Simulation summary

electron-induced heterolytic cleavage of gas-phase Ti(SH) into the Ti cation and the SH anion by B2GP-PLYP-D3(BJ)//ωB97X-D3(BJ) (remark: not checked against measurements) => reaction threshold energy from thermochemistry at 0 K 7.68 eV
gaseous MoCpBr2, name: dibromo(cyclopentadienyl)molybdenum by r2SCAN-D4//ωB97X-D3(BJ) (remark: not checked against measurements) => vertical IP 7.25 eV, adiabatic ionisation potential (AIP) 7.05 eV, vertical electron affinity 1.50 eV, electron affinity (adiabatic) 1.72 eV, first VDE of the corresponding monoanion 1.86 eV
α-cristobalite SiO2(101) with 4.9 single silanols per nm², band of the torsion of OH bonded to Si (one mode per cell) at the reacting site after the step O-H* + HfBr4 → O-HfBr3* + HBr, 1.6 nm² cell by rev-vdW-DF2 (remark: not checked against measurements; the product may have lower forms) => absolute IR intensity A per cell (E-field perpendicular to the surface) 0.6 km/mol
a regular Zn-O bond near the interface of amorphous SiO2 on amorphous InGaZnO4, 0.6 Å into the amorphous SiO2 from interface 1, total charge 0, reaction: Zn-O + HCl → Zn-Cl + H-O by HISS (remark: one path at one site in one model; not checked against measurements) => ΔEIS vs. neutral site + HCl(g) 0.09 eV, transition-state energy, ETS, with the bare neutral site and HCl in the gas phase as the energy zero 2.69 eV, energy of the final state with respect to the neutral site plus free HCl 2.25 eV
thermal ALD of MoSi2 on Si-terminated tetragonal MoSi2(112) from MoF6, then Si3H8, doses: 10 Pa for 2 s then 100 Pa for 10 s, with 5 s purges by a mean-field microkinetic model on r2SCAN+rVV10//rev-vdW-DF2 (worse than guessing on published processes) (remark: this model missed its lab check; some by-products' volatility is assumed; saturation is unsure, as dense layers rebuild the surface; no growth of MoSi2, with solid MoF3 favoured; that may be false, as this functional puts deposition too far uphill) => net number of Mo atoms deposited per unit area per cycle at 100 °C 0.00 atoms/nm², net number of Si atoms deposited per unit area per cycle at 100 °C 0.00 atoms/nm²
bare W(110), bis(tert-butylimido)bis(dimethylamido)molybdenum adsorbed on a full inhibitor layer of trimethoxy(propyl)silane (bound by Si(nPr)(OMe)3 → SiC5H13O2* + CH2O* + ½ H2; 2.0 per nm²), 1.48 nm² cell by rev-vdW-DF2//r2SCAN+rVV10 (remark: not checked against measurements) => energy change on adsorption of the intact molecule (negative if bound) -0.76 eV
CsTe2O6 (space group Fd-3m, cubic), r2SCAN structure by r2SCAN + spin-orbit coupling + Boltzmann transport with a constant mean free path (remark: the same calculation in r2SCAN missed its lab check; its Fermi surface is small, so slight doping could change this greatly; the mean Hall coefficient's sign depends on the scattering that is assumed) => weak-field ordinary Hall coefficient at 295 K 47.5 ×10⁻¹⁰ m³/C
fluorinated (111) surface of cubic bixbyite In2O3, 3.4 F atoms/nm², ligand transfer F* + Al(CH3)3 → CH3* + AlF(CH3)2, which hands CH3 to a top In atom (originally bonded to 3 O and 3 F), 1.78 nm² cell by RPBE//r2SCAN+rVV10 (remark: r2SCAN+rVV10 missed its lab check on barriers; a higher saddle may lie on the way) => Ea from the adsorbed state 0.82 eV, ETS relative to the separated reactants 0.57 eV, reverse activation barrier relative to the adsorbed products 1.77 eV, max_(i<j) (Ej − Ei) along the reaction path, including desorption 1.17 eV
pristine TiN (100) facet, C atom (bonded to 3 H and C; one of 3 alike) of intact adsorbed NEt3, coverage 0.86 per nm² by PBEsol ΔSCF on r2SCAN+rVV10 geometries (remark: its lab check passed, but had no case like this; the hole is probably overscreened in this small cell) => C 1s core-electron binding energy (CEBE) from EF on a scale anchored to one measured line 286.16 eV
gas-phase ion-pair formation e⁻ + Si(OH)(OtBu)2 → Si(OtBu)2⁺ + OH⁻ + e⁻ by ωB97M-V//ωB97X-D3(BJ) (remark: not checked against measurements) => reaction threshold energy from thermochemistry at 0 K 9.52 eV
LaRh3Si2 (space group P6/mmm), r2SCAN structure by DFT (r2SCAN) => average carrier speed at the Fermi level 8.26 ×10⁵ m/s
β-Ga2O3 (space group C2/m), Co on Ga's site, octahedral Ga site, neutral by DFT (r2SCAN) => shortest Co–O interatomic distance 1.92 Å, bond-stretching force constant k between Co and its nearest O neighbor 7.1 eV/Å², interatomic distance r between Co and its 2nd–4th closest O atoms 1.93 Å, bond-stretching force constant between cobalt and each of its 2nd to 4th closest oxygen atoms 6.3 eV/Å², Co–O distance (5th to 6th nearest O atoms) 1.98 Å, Co–O stretching force constant for the 5th to 6th nearest O atoms 3.9 eV/Å²
gas-phase dissociation S2F2⁻ → SF⁻ + SF, parent molecule: disulfur difluoride by ωB97M-V//ωB97X-D3(BJ) (remark: not checked against measurements) => ΔE_diss(0 K) 2.27 eV
an isolated pair of neutral V and Pd atoms, lowest electronic state found, relative to the separate atoms by scalar-relativistic MP2 (remark: not checked against measurements) => energy relative to the separated atoms at R = 0.7 Å 545.7 eV, energy relative to the separated atoms at R = 0.8 Å 311.3 eV, energy relative to the separated atoms at R = 0.9 Å 184.5 eV, energy relative to the separated atoms at R = 1 Å 111.9 eV, energy relative to the separated atoms at R = 1.1 Å 67.69 eV, energy relative to the separated atoms at R = 1.2 Å 40.01 eV
AlP (space group F-43m, cubic), glide on (111) with slip vector 1/6[11-2], in the glide set, beside an intrinsic fault, as in twinning by LDA on r2SCAN geometries (remark: not checked against measurements) => unstable stacking fault energy γ_usf relative to the perfect crystal, relaxed only along the fault normal 1470 mJ/m², generalised planar fault energy at full slip, measured from the fault-free crystal, with relaxation restricted to the normal direction 8.1 mJ/m²
amorphous In-Ga oxide (In:Ga = 1:5), O atom (bonded to 3 Ga; 2.62 Å from the defect) at an O vacancy (charge 0; the missing O was bonded to 4 Ga; nearest metals Ga at 1.3 Å, Ga at 1.6 Å, Ga at 2.3 Å, Ga at 2.3 Å and Ga at 3.4 Å) by LAK on r2SCAN geometries (remark: such values missed their lab check; a learned potential made the glass) => C_Q (e²qQ/h) of ¹⁷O 5.31 MHz